With G0W0@ωB97X-D3(BJ)//ωB97X-D3(BJ), we obtain for gaseous SeCl(OEt) (name: chloro(ethoxo)selenium) (remark: not checked against measurements) a binding energy of occupied level 10, counted from the highest, with levels of like energy grouped of 20.5 eV, a binding energy of occupied level 11, counted from the highest, with levels of like energy grouped of 21.7 eV, a binding energy of occupied level 12, counted from the highest, with levels of like energy grouped of 24.6 eV, a binding energy of occupied level 13, counted from the highest, with levels of like energy grouped of 25.9 eV and a binding energy of occupied level 14, counted from the highest, with levels of like energy grouped of 31.8 eV.